Calculated properties

Within r²SCAN, a Mg–Ti defect pair (Mg_{Si}–Ti_{Si}) in beta-silicon nitride (charge -2, C1 symmetry, local vibrational mode: the highest of 4, mostly of atoms other than the defect's Mg) is found to have a harmonic wavenumber of 1205 cm-1 and a harmonic wavenumber (¹⁵N in place of ¹⁴N at an N 1.94 Å from the defect's Mg) of 1175 cm-1.